Computed values

- Cs3CuCoO5 in P-1: the learned potential PET-OMATPES, at its own relaxed structure and not DFT's MLIP equilibrium volume V0 23.31 A^3/atom, MLIP formation energy of the MLIP-relaxed structure -1.254 eV per atom, energy above hull after MLIP-only relaxation 44 meV per atom
- potassium ruthenium tungsten oxide (KRuWO6) in P4/nmm: a learned potential, which relaxed it where DFT didn't MLIP equilibrium volume V0 13.10 A^3/atom, MLIP formation energy of the MLIP-relaxed structure -1.646 eV per atom, energy above hull after MLIP-only relaxation 150 meV per atom